CH₃CH₂I* → C₂H₅* + I* on Rh(111) precovered with 6.0 Cl/nm², 1.01 nm² cell by harmonic transition-state theory on optB88-vdW//rev-vdW-DF2 (remark: the same calculation in rev-vdW-DF2 missed its lab check on clean surfaces' barriers) → log10 of the rate constant of the forward reaction in s⁻¹ at 200 °C 3.2, log10 of the rate constant of the forward reaction in s⁻¹ at 300 °C 4.8, log10 of the rate constant of the forward reaction in s⁻¹ at 400 °C 5.9, log10 of the backward rate constant in site⁻¹ s⁻¹ at 300 °C and unit coverages -1.3
the reaction N2H4* → NH2NH* + H* on Mo(110) precovered with 1.1 PhMe per nm², 1.75 nm² cell by harmonic transition-state theory on rev-vdW-DF2 (remark: this method missed its lab check on clean surfaces' barriers) → log10 of the rate constant of the forward reaction in s⁻¹ at 200 °C 9.1, log10 of the rate constant of the forward reaction in s⁻¹ at 300 °C 9.8, log10 of the rate constant of the forward reaction in s⁻¹ at 400 °C 10.3, log10 of the backward rate constant in site⁻¹ s⁻¹ at 300 °C and unit coverages -2.7
CH₃O(a) → CH₃(a) + O(a) on CoSi₂(110)-Co/Si by harmonic transition-state theory on r2SCAN+rVV10//rev-vdW-DF2 (remark: the same calculation in rev-vdW-DF2 missed its lab check on barriers) → log10 of the rate constant of the forward reaction in s⁻¹ at 200 °C 2.1, log10 of the rate constant of the forward reaction in s⁻¹ at 300 °C 4.2, log10 of the rate constant of the forward reaction in s⁻¹ at 400 °C 5.8, log10 of the backward rate constant in site⁻¹ s⁻¹ at 300 °C and unit coverages -5.2
the reaction CH2C* + O* → CHC* + OH* on Ir(100) by harmonic transition-state theory on RPBE//rev-vdW-DF2 (remark: a stray imaginary mode, so a lower structure may lie near) → log10 of the forward rate constant in s⁻¹ at 200 °C, per site at unit coverages 3.3, log10 of the forward rate constant in s⁻¹ at 300 °C, per site at unit coverages 5.1, log10 of the forward rate constant in s⁻¹ at 400 °C, per site at unit coverages 6.4, log10 of the backward rate constant in site⁻¹ s⁻¹ at 300 °C and unit coverages 2.5
reaction Ru(CH3)Cp(CO)2* → Ru(CH3)(CO)2* + (Cp)* on Ru(0001) precovered with 7.5 CO per nm², 1.59 nm² cell by harmonic transition-state theory on rev-vdW-DF2 (remark: this method missed its lab check on clean surfaces' barriers; the barrier may be too high, as the path starts above the reactants' lowest state; the path may rise further; only an estimate, as no saddle converged; may be too fast, as any rise to the separated fragments isn't counted) → log10 of the rate constant of the forward reaction in s⁻¹ at 200 °C 0.0, log10 of the rate constant of the forward reaction in s⁻¹ at 300 °C 2.3, log10 of the rate constant of the forward reaction in s⁻¹ at 400 °C 3.9, common logarithm of the reaction probability per surface collision from the gas phase at 300 °C, layer blocking not included 0.0
AlH(CH₃)₂Cl(ads) → AlH(CH₃)Cl(ads) + CH₃(ads) on mixed-terminated (Al/Ru) RuAl(110) by harmonic transition-state theory on rev-vdW-DF2 (remark: this method missed its lab check on barriers; only an estimate, as no saddle converged; further bonds break past the saddle) → log10 of the rate constant of the forward reaction in s⁻¹ at 200 °C 12.3, log10 of the rate constant of the forward reaction in s⁻¹ at 300 °C 12.3, log10 of the rate constant of the forward reaction in s⁻¹ at 400 °C 12.4, log10 of the backward rate constant in site⁻¹ s⁻¹ at 300 °C and unit coverages 5.2
cyclo[CH₂CH₂CH₂CHCH]* → cyclo[CH₂CH₂CHCHCH]* + H* step on η2-CuAl(001) (Al/Cu termination, axes b < c < a) by harmonic transition-state theory on rev-vdW-DF2 (remark: this method missed its lab check on barriers) → log10 of the rate constant of the forward reaction in s⁻¹ at 200 °C 3.1, log10 of the rate constant of the forward reaction in s⁻¹ at 300 °C 4.9, log10 of the rate constant of the forward reaction in s⁻¹ at 400 °C 6.1, log10 of the backward rate constant in site⁻¹ s⁻¹ at 300 °C and unit coverages 6.5, log10 of the reactive sticking coefficient at 300 °C -1.7
the reaction Ti(N(CH3)2)3Cp(NH)* → Ti(N(CH3)2)3(Cp)* + NH* on N/Ti-terminated TiN(100) by harmonic transition-state theory on RPBE//rev-vdW-DF2 (remark: a much lower path may exist) → log10 of the rate constant of the forward reaction in s⁻¹ at 200 °C 6.1, log10 of the rate constant of the forward reaction in s⁻¹ at 300 °C 7.9, log10 of the rate constant of the forward reaction in s⁻¹ at 400 °C 9.2, log10 of the backward rate constant in site⁻¹ s⁻¹ at 300 °C and unit coverages 12.7
the reaction NO* → N* + O* on Al-terminated D023-ZrAl3(110) by harmonic transition-state theory on RPBE//rev-vdW-DF2 → log10 of the rate constant of the forward reaction in s⁻¹ at 200 °C 11.8, log10 of the rate constant of the forward reaction in s⁻¹ at 300 °C 12.1, log10 of the rate constant of the forward reaction in s⁻¹ at 400 °C 12.3, log10 of the backward rate constant in site⁻¹ s⁻¹ at 300 °C and unit coverages -18.0
reaction Zr(CH3O)(MeCp)(CH3)* → Zr(CH3O)(MeCp)* + CH3* on Si-terminated ZrSi2(021) (axes c < a < b) by harmonic transition-state theory on rev-vdW-DF2 (remark: this method missed its lab check on barriers; DFT didn't follow the whole path) → log10 of the rate constant of the forward reaction in s⁻¹ at 200 °C 9.0, log10 of the rate constant of the forward reaction in s⁻¹ at 300 °C 9.6, log10 of the rate constant of the forward reaction in s⁻¹ at 400 °C 10.0, log10 of the backward rate constant in site⁻¹ s⁻¹ at 300 °C and unit coverages 0.4
the reaction Si2Cl6* → SiCl2SiCl3* + Cl* on Si-terminated NiSi2(111) precovered with 15.6 Si per nm², 1.15 nm² cell by harmonic transition-state theory on r2SCAN+rVV10//rev-vdW-DF2 (remark: the same calculation in rev-vdW-DF2 missed its lab check on clean surfaces' barriers; may be too fast, as any rise to the separated fragments isn't counted) → log10 of the rate constant of the forward reaction in s⁻¹ at 200 °C 5.7, log10 of the rate constant of the forward reaction in s⁻¹ at 300 °C 6.9, log10 of the rate constant of the forward reaction in s⁻¹ at 400 °C 7.7, log10 of the reactive sticking coefficient at 300 °C -6.5
the reaction CCC* → C2* + C* on Al/Cu-terminated θ-CuAl2(101) by harmonic transition-state theory on optB88-vdW//rev-vdW-DF2 (remark: the same calculation in rev-vdW-DF2 missed its lab check on barriers; the surface itself rearranges) → log10 of the rate constant of the forward reaction in s⁻¹ at 200 °C -2.2, log10 of the rate constant of the forward reaction in s⁻¹ at 300 °C 0.5, log10 of the rate constant of the forward reaction in s⁻¹ at 400 °C 2.3, log10 of the backward rate constant in site⁻¹ s⁻¹ at 300 °C and unit coverages 4.2
COOH(ads) → CO(ads) + OH(ads) on NiAl(100) with Al termination by harmonic transition-state theory on RPBE//rev-vdW-DF2 → log10 of the rate constant of the forward reaction in s⁻¹ at 200 °C 5.1, log10 of the rate constant of the forward reaction in s⁻¹ at 300 °C 6.5, log10 of the rate constant of the forward reaction in s⁻¹ at 400 °C 7.5, log10 of the backward rate constant in site⁻¹ s⁻¹ at 300 °C and unit coverages -2.2
the reaction SiHCl3* → SiHCl2* + Cl* on Ni/Si-terminated NiSi(111) precovered with 2.6 PF3 per nm², 1.16 nm² cell by harmonic transition-state theory on r2SCAN+rVV10//rev-vdW-DF2 (remark: the same calculation in rev-vdW-DF2 missed its lab check on clean surfaces' barriers; the layer rearranges into a higher form than its reference, and a lower one may exist; the saddle is mainly another motion than the bond's breaking) → log10 of the rate constant of the forward reaction in s⁻¹ at 200 °C 5.4, log10 of the rate constant of the forward reaction in s⁻¹ at 300 °C 6.5, log10 of the rate constant of the forward reaction in s⁻¹ at 400 °C 7.3, log10 of the backward rate constant in site⁻¹ s⁻¹ at 300 °C and unit coverages -6.7, common logarithm of the reaction probability per surface collision from the gas phase at 300 °C, layer blocking not included -6.4